Calculated properties

InN3O9 (space group Cc)
functional: DFT (r2SCAN)
energy above hull (E_hull): 0.0 meV atom⁻¹
crystal binding energy relative to isolated atoms: 3.79 eV/atom
crystallographic density D_x: 2.55 g/cm3

Co6TmGe6 (space group P6/mmm)
functional: DFT (r2SCAN)
total moment (4f moments not included): 0.00 μB per formula unit